Computed values

At the DFT (r2SCAN) level, AlPdSr (Pnma) shows a density of states at the Fermi level of 0.46 per eV per atom.
At the DFT (r2SCAN) level, Zn<sub>4</sub>MgLa<sub>2</sub>Si<sub>3</sub> (P-4m2) shows a formation energy of -0.46 eV per atom.